| Formula | Symmetry | Case | Theory | Remark | Result |
|---|---|---|---|---|---|
| Sr$_2$HfSnO$_6$ | C2/m | +2% biaxial strain parallel to (001), zero out-of-plane strain | DFT (PBE) | - | avg. NN distance r$_{NN}$ 2.197 Å; shortest center-to-vertex distance in the Hf coordination polyhedron 2.102 Å; longest Hf bond length in the first coordination shell 2.109 Å |
| CoCu | C2/m | shear strain of +3.38% between the [001] and [010] directions | DFT (PBE) | - | avg. NN distance r$_{NN}$ 2.440 Å; shortest center-to-vertex distance in the Cu coordination polyhedron 2.458 Å; longest Cu bond length in the first coordination shell 2.644 Å |
| Ga$_2$AlP$_2$Sb | P3m1 | with the lattice vectors of Ga$_2$AlAs$_2$Sb | r2SCAN meta-GGA | - | avg. NN distance r$_{NN}$ 2.460 Å; mean P-site bond distance (CN = 4) 2.475 Å |
| GeSi$_3$C$_4$ | Cm | shear strain of +1.5% between the [001] and [010] directions | DFT (PBEsol) | - | avg. NN distance r$_{NN}$ 1.894 Å; shortest center-to-vertex distance in the Si coordination polyhedron 1.873 Å; longest Si bond length in the first coordination shell 1.923 Å |
| Mo$_6$PtAl | Pm$\bar{3}$ | +1.6% biaxial strain parallel to (110), zero out-of-plane strain | DFT (PBEsol) | - | avg. NN distance r$_{NN}$ 2.537 Å; shortest center-to-vertex distance in the Al coordination polyhedron 2.763 Å; longest Al bond length in the first coordination shell 2.793 Å |
| VWS2Se2 | - | sheet, on the lattice of NbWS2Se2 | DFT (PBEsol) | - | avg. NN distance r$_{NN}$ 2.410 Å; separation of the outermost nuclei along the surface normal 3.086 Å; mean V-site bond distance (CN = 6) 2.428 Å |
| Hf$_3$Ta$_2$WN$_6$ | P$\bar{6}$ | +3.6% [1$\bar{1}$00] uniaxial strain, lateral dimensions fixed | DFT (PBE) | - | avg. NN distance r$_{NN}$ 2.158 Å; shortest center-to-vertex distance in the Ta coordination polyhedron 2.192 Å; longest Ta bond length in the first coordination shell 2.226 Å |
| WPt | Pmma | with the lattice vectors of WAg | r2SCAN meta-GGA | - | avg. NN distance r$_{NN}$ 2.719 Å; mean Pt-site bond distance (CN = 12) 2.857 Å |
| Al$_3$As$_2$Sb | Cm | with the lattice vectors of Ga$_3$As$_2$Sb | DFT (PBE) | - | avg. NN distance r$_{NN}$ 2.520 Å; mean Al-site bond distance (CN = 4) 2.561 Å |
| Nb2MnFe | P4/mmm | on the lattice of V2MnFe | DFT (PBEsol) | - | avg. NN distance r$_{NN}$ 2.454 Å; mean Nb-site bond distance (CN = 8) 2.455 Å |
| GaAlP$_2$ | R3m | with the lattice vectors of GaAlAs$_2$ | DFT (PBE) | - | avg. NN distance r$_{NN}$ 2.482 Å; mean P-site bond distance (CN = 4) 2.486 Å |
| CdSnO$_2$ | P4/nmm | with the lattice vectors of MgSnO$_2$ | PBE+D3(BJ) | - | avg. NN distance r$_{NN}$ 2.204 Å; mean Cd-site bond distance (CN = 4) 2.194 Å |
| Hg$_2$SeTe | P$\bar{4}$m2 | -4.5% [001] uniaxial strain, lateral dimensions fixed | DFT (PBE) | - | avg. NN distance r$_{NN}$ 2.731 Å; shortest center-to-vertex distance in the Hg coordination polyhedron 2.705 Å; longest Hg bond length in the first coordination shell 2.808 Å |
| Ta$_2$W$_2$Se$_5$Te$_3$ | P3m1 | -2.25% biaxial strain parallel to (0001), zero out-of-plane strain | PBE+D3(BJ) | - | avg. NN distance r$_{NN}$ 2.626 Å; shortest center-to-vertex distance in the Se coordination polyhedron 2.533 Å; longest Se bond length in the first coordination shell 2.573 Å |
| LaScInN$_3$ | Imm2 | with the lattice vectors of YScInN$_3$ | DFT (PBEsol) | - | avg. NN distance r$_{NN}$ 2.230 Å; mean La-site bond distance (CN = 6) 2.414 Å |
| HfZrN$_2$ | P$\bar{3}$m1 | +1.5% [11$\bar{2}$0] uniaxial strain, lateral dimensions fixed | r2SCAN meta-GGA | - | avg. NN distance r$_{NN}$ 2.267 Å; shortest center-to-vertex distance in the N coordination polyhedron 2.255 Å; longest N bond length in the first coordination shell 2.314 Å |
| θ-Al$_2$O$_3$ | - | +4.5% biaxial strain parallel to (001), zero out-of-plane strain | DFT (PBE) | - | avg. NN distance r$_{NN}$ 1.837 Å; shortest center-to-vertex distance in the O coordination polyhedron 1.792 Å; longest O bond length in the first coordination shell 2.100 Å |
| Ta$_5$C$_6$ | P6$_3$/mcm | with the lattice vectors of Ta$_5$N$_6$ | DFT (PBEsol) | - | avg. NN distance r$_{NN}$ 2.144 Å; mean C-site bond distance (CN = 5) 2.156 Å |
| TiSiO$_4$ | F222 | with the lattice vectors of SnSiO$_4$ | DFT (PBE) | - | avg. NN distance r$_{NN}$ 1.710 Å; mean Ti-site bond distance (CN = 4) 1.835 Å |
| WMoS$_4$ | - | ultrathin sheet | DFT (PBEsol) | - | avg. NN distance r$_{NN}$ 2.402 Å; separation of the outermost nuclei along the surface normal 3.465 Å; unit-cell edge length a 3.143 Å; unit cell dimension b 5.655 Å; mean S-site bond distance (CN = 3) 2.427 Å |
| CoNiAl$_2$ | R3m | - | DFT (PBEsol) | doubtful | avg. NN distance r$_{NN}$ 2.429 Å |
| YGaAlN3 | Cm | +3% shear strain between [001] and [100] | DFT (PBEsol) | - | avg. NN distance r$_{NN}$ 1.965 Å; shortest center-to-vertex distance in the Al coordination polyhedron 1.884 Å; longest Al bond length in the first coordination shell 1.940 Å |
| GeSi9C2 | Cm | +3% biaxial strain in the (010) plane, other dimensions held | r2SCAN meta-GGA | - | avg. NN distance r$_{NN}$ 2.121 Å; shortest center-to-vertex distance in the C coordination polyhedron 1.969 Å; longest C bond length in the first coordination shell 2.103 Å |
| Cd$_5$SeTe$_4$ | C2/m | with the lattice vectors of Sn$_5$SeTe$_4$ | DFT (PBE) | - | avg. NN distance r$_{NN}$ 2.897 Å; mean Cd-site bond distance (CN = 6) 3.174 Å |
| La$_2$ScAlO$_6$ | P4/mmm | with the lattice vectors of La$_2$FeAlO$_6$ | DFT (PBE) | - | avg. NN distance r$_{NN}$ 2.035 Å; mean Sc-site bond distance (CN = 6) 1.955 Å |
| NbHf2MoC4 | Cmm2 | on the lattice of NbW2MoC4 | DFT (PBE) | - | avg. NN distance r$_{NN}$ 2.164 Å; mean Hf-site bond distance (CN = 6) 2.272 Å |
| InGaAl₂Se₆ | R3 | [0001], [11̄00] shear strain component = +1.12% | DFT (PBEsol) | - | avg. NN distance r$_{NN}$ 2.542 Å; shortest center-to-vertex distance in the Al coordination polyhedron 2.522 Å; longest Al bond length in the first coordination shell 2.634 Å |
| Be$_{10}$ZnCdO$_{12}$ | P1 | +3% biaxial strain parallel to (010), zero out-of-plane strain | DFT (PBE) | - | avg. NN distance r$_{NN}$ 1.692 Å; shortest center-to-vertex distance in the Be coordination polyhedron 1.597 Å; longest Be bond length in the first coordination shell 2.023 Å |
| delta-TiH$_2$ | Fm$\bar{3}$m | -2.25% biaxial strain parallel to (110), zero out-of-plane strain | DFT (PBE) | - | avg. NN distance r$_{NN}$ 1.880 Å; shortest center-to-vertex distance in the Ti coordination polyhedron 1.880 Å; longest Ti bond length in the first coordination shell 1.893 Å |
| CdCuS$_2$ | R3m | with the lattice vectors of CdMnS$_2$ | DFT (PBE) | - | avg. NN distance r$_{NN}$ 2.431 Å; mean Cu-site bond distance (CN = 4) 2.421 Å |
| Nb$_2$TiCrN$_4$ | P2/m | with the lattice vectors of Hf$_2$TiCrN$_4$ | DFT (PBE) | - | avg. NN distance r$_{NN}$ 2.162 Å; mean Nb-site bond distance (CN = 6) 2.235 Å |
| MgGaScO4 | Imma | on the lattice of MgGaAlO4 | DFT (PBEsol) | - | avg. NN distance r$_{NN}$ 1.920 Å; mean Sc-site bond distance (CN = 6) 2.030 Å |